Task: estimate the r²SCAN+rVV10 result for BeCdGe$_2$P$_4$ [I-4].
Answer: Debye mean of the sound speeds 3.89 km/s, highest sound speed in any direction 6.43 km/s, lowest sound speed in any direction 2.96 km/s, acoustic impedance of a polycrystal 25.0 MRayl and least lattice thermal conductivity at 300 K by Cahill's model 0.88 W/(m K)

Task: estimate the r2SCAN meta-GGA result for MgTeO4 [P21/c].
Answer: Debye mean of the sound speeds 4.61 km/s, highest sound speed in any direction 8.33 km/s, lowest sound speed in any direction 2.91 km/s, acoustic impedance of a polycrystal 38.5 MRayl and least lattice thermal conductivity at 300 K by Cahill's model 1.37 W/(m K)